Simulation summary

crystal, symmetry, case, method, E_f [eV atom⁻¹], lab value
Hf2GeN4, Fd-3m, -, PBEsol, -1.10, -
Ca3CeAgV3O13, P-1, -, r2SCAN+U, -2.83, -
Hf3Nb2Si3, P63/mcm, -, r2SCAN, -0.82, -
strontium orthoborate, "R-3c, #167", -, PBEsol, -2.93, -
Co2Ga2Rh3Te8, "P-3m1, #164", -, r2SCAN+rVV10, -0.26, -
RbAsN2, "Cmce, #64", -, r2SCAN, 0.01, -
HfCu2, "I4/mmm, #139", -, r2SCAN, -0.13, -
NaCl-type lanthanum mononitride, -, spin-paired calculation, r2SCAN, -1.52, "LaN (NaCl type, Fm-3m): formation enthalpy -72 kcal/mol"